When the reaction MoOCl<sub>3</sub>(g) + 3/2 H<sub>2</sub>(g) → Mo(s) + 1/2 O<sub>2</sub>(g) + 3 HCl(g) is calculated with optB88-vdW//rev-vdW-DF2 (remark: this method missed its lab check, putting depositions too far uphill), the reaction energy (electronic) is 3.14 eV, the thermodynamic driving force as ΔG of reaction at 200 °C, each gas at 1 bar is 2.63 eV, the thermodynamic driving force as ΔG of reaction at 300 °C, each gas at 1 bar is 2.53 eV and the thermodynamic driving force as ΔG of reaction at 400 °C, each gas at 1 bar is 2.42 eV.

We ran DD-PBE0 on HSE06 geometries on the Ag<sub>Zn</sub> defect in wurtzite ZnO (charge +1, spin 1, about Cs symmetry) and found that its net spin magnetization summed over all Ag sites is 0.60 electrons, its net spin magnetization summed over all O sites is 1.35 electrons and its net spin magnetization summed over all Zn sites is 0.05 electrons.

We ran r2SCAN+rVV10//rev-vdW-DF2 on CoCp adsorbed on Co/Si-terminated CoSi(100) (remark: the same calculation in rev-vdW-DF2 missed its lab check; the slab's lower magnetic state isn't used) and found that its formation energy relative to Co(s), CH<sub>4</sub>(g) and H<sub>2</sub>(g) is 5.01 eV.

We ran scalar-relativistic ωB97M-V on a single gas-phase pair of neutral Ta and Ir atoms (lowest electronic state found, relative to the separate atoms) (remark: not checked against measurements; lacks spin-orbit coupling, which matters here) and found that its interatomic potential at 1.1 Å is 166.1 eV, its interatomic potential at 1.2 Å is 99.22 eV, its interatomic potential at 1.3 Å is 58.39 eV, its interatomic potential at 1.4 Å is 32.97 eV, its interatomic potential at 1.5 Å is 17.32 eV and its interatomic potential at 1.6 Å is 7.772 eV.